Simulation summary

* amorphous InGaZnO4 of low density (5.24 g/cm³), O atom (bonded to 1 In and 2 Ga; 2.88 Å from the defect) at an O vacancy holding one H (charge +1; as H on metal; the missing O was bonded to 1 In, 1 Ga and 1 Zn; nearest metals In at 2.1 Å, Zn at 2.4 Å, Ga at 3.3 Å, In at 3.5 Å and Zn at 3.7 Å): r2SCAN meta-GGA (remark: not checked against measurements; a learned potential made the glass; includes a lasting rearrangement of the glass; without the cell's charged background, about 0.2 eV higher per unit of positive charge; with the core hole its sign may differ) initial-state O 1s core-level binding energy shift relative to the O average in the defect-free film 0.44 eV, O 1s binding energy shift without final-state effects, relative to the same atom in the absence of the defect 0.27 eV